With HSE06 ΔSCF, we obtain for a Si atom (bonded to 1 H at 1.79 Å and 3 C at 1.83 to 1.86 Å; bonded to the added H; 3.9 Å into the 4H-SiC from the interface) at interstitial H (charge +1; 3.3 Å into the 4H-SiC from the interface) in a stack of nitrided SiO2 on 4H-SiC(11-20) (remark: atoms' shifts narrowly missed their lab check; one small model of the interface; the frozen core made Si's shifts 12% too large in test molecules) a Si 2p BE shift vs. the same atom without the defect of 1.16 eV.